According to rev-vdW-DF2, the reaction O2* → 2 O* on Sc/Si-terminated ScSi(010) (axes c < a < b) (remark: the program warned about an electronic state; it probably has a faster way to split) has a d$_{TS}$(O–O) of the breaking bond of 1.57 angstrom, a magnitude of the imaginary frequency at the transition state in the rigid-slab approximation of 177 cm⁻¹, a net Bader charge of the adsorbate at the transition state of -1.46 e and a ΔE$_{ZPE}$‡ for the forward reaction of -0.05 eV. At the rev-vdW-DF2 level, the splitting of adsorbed O$_2$ into 2 adsorbed oxygen atoms on the rhodium (111) surface carrying 1.9 cyclopentadienyl groups per square nanometer (surface cell area 1.57 nm²) shows a d$_{TS}$(O–O) of the breaking bond of 1.66 angstrom, a magnitude of the imaginary frequency at the transition state in the rigid-slab approximation of 395 cm⁻¹, a net Bader charge of the adsorbate at the transition state of -0.99 e and a ΔE$_{ZPE}$‡ for the forward reaction of -0.03 eV. According to rev-vdW-DF2, the reaction O2* → 2 O* on Al/Sc-terminated Al3Sc(111) (remark: it probably has a faster way to split) has a d$_{TS}$(O–O) of the breaking bond of 1.60 angstrom, a magnitude of the imaginary frequency at the transition state in the rigid-slab approximation of 287 cm⁻¹, a net Bader charge of the adsorbate at the transition state of -1.73 e and a ΔE$_{ZPE}$‡ for the forward reaction of -0.02 eV. At the rev-vdW-DF2 level, the reaction O2* → 2 O* on Ir(211) (remark: it probably has a faster way to split) shows a d$_{TS}$(O–O) of the breaking bond of 1.54 angstrom, a magnitude of the imaginary frequency at the transition state in the rigid-slab approximation of 365 cm⁻¹, a net Bader charge of the adsorbate at the transition state of -0.78 e and a ΔE$_{ZPE}$‡ for the forward reaction of -0.03 eV.